First-principles data

r2SCAN gives Ba6Sr5CaMg4 (C2/m) an average distance between Sr and its 4 nearest neighbours of 3.783 Å and an average distance between Ca and its 4 nearest neighbours of 4.248 Å.